| formula | symmetry | case | method | remark | result |
|---|---|---|---|---|---|
| Sb16Se21S3 | P-1 | Se vacancy, site 2i at 0.39 0.7 0.71 | r2SCAN+rVV10 with HSE06 band edges | further charges may be stable | ε(0/2+) − E<sub>v</sub> 0.80 eV; E<sub>c</sub> − ε(0/2+) 0.67 eV |
| monoclinic ZrO<sub>2</sub> | P2<sub>1</sub>/c | Ta substituting for Zr complexed with C substituting for O | DFT-HSE06 | at or just beyond a band edge in HSE06 | ε(2-/1-) − E<sub>v</sub> 5.26 eV; E<sub>c</sub> − ε(2-/1-) -0.05 eV |
| rock-salt SrTe | Fm-3m | Sb substituting for Te | r2SCAN+rVV10 with HSE06 band edges | - | ε(0/1+) − E<sub>v</sub> 0.28 eV; E<sub>c</sub> − ε(0/1+) 2.17 eV; ε(1-/0) − E<sub>v</sub> 0.92 eV; E<sub>c</sub> − ε(1-/0) 1.53 eV |
| BaMo<sub>4</sub>O<sub>8</sub>(PO<sub>4</sub>)<sub>2</sub> | I-42m | O interstitial | r2SCAN with HSE06 band edges | further charges may be stable | ε(1-/0) − E<sub>v</sub> 1.83 eV; E<sub>c</sub> − ε(1-/0) 1.38 eV; ε(2-/1-) − E<sub>v</sub> 2.93 eV; E<sub>c</sub> − ε(2-/1-) 0.29 eV |